According to harmonic transition-state theory on RPBE//rev-vdW-DF2, the elementary step SiH2I2* → SiH2I* + I* over Ni/Si-terminated NiSi(111) with 7.8 Ni adatoms per nm² (lateral cell area: 1.16 nm²) (remark: a bond is so stretched that an adsorbate may be little more than its pieces; the path may rise further; only an estimate, as no saddle converged; further bonds break past the saddle) has a log10 of the reverse reaction rate per site in s⁻¹ at unit coverages and 300 °C of 8.2.

At the DD-PBE0 on HSE06 geometries level, the Ru interstitial (Ru_i) in corundum (alumina) (charge 0, spin 1, about S6 symmetry, nucleus: Al with 6 O at 1.84 to 2.13 Å and 1 Ru at 2.20 Å, 2.2 Å from the atom with the most spin, mean of 2 alike) (remark: the ground state is unsure) shows a ²⁷Al C_Q of -10.1 MHz and a site spin magnetisation (Voronoi-cell integration) of -0.011 electrons.